DFT results

Crystal & Space group & Theory & Remark & Average volume per atom [A^3/atom] \\
\hline
Sr4PN3 & Cm & PBEsol & - & 23.8 \\
BeHgMnTe3 & Imm2 & revPBE0 & not the ground state & 30.3 \\
KHClI & Pm & r2SCAN+SOC & - & 37.1 \\
molybdenum aluminum nitride (MoAlN2) & I4_1/amd & HSE06 & - & 9.1 \\